InSbTe3 in R3m
functional: r2SCAN and r2SCAN+rVV10
total (electronic + ionic) dielectric constant: 71.5

YBiTe3 in R3m
functional: r2SCAN and r2SCAN+rVV10
total (electronic + ionic) dielectric constant: 30.7

Mg3Al2N4 in C2/c, holes
functional: HSE06 with spin–orbit coupling
thermoelectric power (TEP) at room temperature with doping of 1e+18 per cubic centimetre: 658 μV/K
thermoelectric power (TEP) at room temperature with doping of 1e+19 per cubic centimetre: 460 μV/K
thermoelectric power (TEP) at room temperature with doping of 1e+20 per cubic centimetre: 263 μV/K
thermoelectric power (TEP) at room temperature with doping of 1e+21 per cubic centimetre: 91 μV/K

AlBa2O6Sb in Fm-3m, n-type carriers
functional: r2SCAN with spin–orbit coupling
thermoelectric power (TEP) at 600 K with doping of 1e+18 per cubic centimetre: -421 μV/K
thermoelectric power (TEP) at 600 K with doping of 1e+19 per cubic centimetre: -229 μV/K
thermoelectric power (TEP) at 600 K with doping of 1e+20 per cubic centimetre: -79 μV/K

CdHgSTe in R3m, n-type carriers
functional: HSE06 with spin–orbit coupling
thermoelectric power (TEP) at 600 K with doping of 1e+18 per cubic centimetre: -44 μV/K
thermoelectric power (TEP) at 600 K with doping of 1e+19 per cubic centimetre: -93 μV/K

elpasolite-type F6FeH8N2Na
functional: r2SCAN+U
mean atomic volume: 8.6 Å³ per atom

BaAg2GeSe4 in I222
functional: r2SCAN with spin–orbit coupling
remark: The undoped crystal's own electrons and holes change the coefficient by 10 μV/K or more up to 10¹⁸ per cm³ at 600 K and up to 10¹⁹ at 900 K, and the second set's often at heavier doping and lower temperature too. Those values hang on the gap, and on giving electrons and holes the same relaxation time. r2SCAN usually makes a gap too narrow. HSE06 gives these bands a gap of 0.93 eV
300 K thermoelectric power (TEP) without doping: 57 μV/K
600 K thermoelectric power (TEP) without doping: 15 μV/K
900 K thermoelectric power (TEP) without doping: 4 μV/K

BiBrO2Sr in Cmcm
functional: r2SCAN
c_V(298 K): 0.269 J g⁻¹ K⁻¹

Mn2Si2Y in I4/mmm
functional: r2SCAN
ω_max: 404 1/cm
⟨ω_ph⟩: 249 1/cm
first-moment Debye temperature: 477 K
maximum phonon gap width Δω_max: 43 1/cm
vibrational energy at 0 K: 46.2 meV atom⁻¹
c_V(298 K): 0.429 J g⁻¹ K⁻¹

CuC4N2H4Cl2 in C2/m
functional: r2SCAN+rVV10
ω_max: 3230 1/cm
⟨ω_ph⟩: 936 1/cm
first-moment Debye temperature: 1795 K
maximum phonon gap width Δω_max: 1589 1/cm
vibrational energy at 0 K: 174.0 meV atom⁻¹
c_V(298 K): 0.719 J g⁻¹ K⁻¹

CdPSbSn in Cc
functional: HSE06 with spin–orbit coupling
σ/τ (undoped, 300 K): 1.3e-05 ×10¹⁸ per Ω m s
σ/τ (undoped, 600 K): 0.0093 ×10¹⁸ per Ω m s
σ/τ (undoped, 900 K): 0.11 ×10¹⁸ per Ω m s

TaSbO5 in C2/c, electrons
functional: HSE06 with spin–orbit coupling
thermoelectric power (TEP) at 900 K with doping of 1e+18 per cubic centimetre: -664 μV/K
thermoelectric power (TEP) at 900 K with doping of 1e+19 per cubic centimetre: -466 μV/K
thermoelectric power (TEP) at 900 K with doping of 1e+20 per cubic centimetre: -273 μV/K
thermoelectric power (TEP) at 900 K with doping of 1e+21 per cubic centimetre: -114 μV/K